At the DFT-r2SCAN level, the (11-20) surface of MgHgSe2 (R3m) (6.4 Å film) shows an average nearest-neighbour interatomic distance of 2.549 Å, an extent of the slab's atomic coordinates along the surface normal of 4.776 Å and a shortest interatomic distance d_min of 2.512 Å.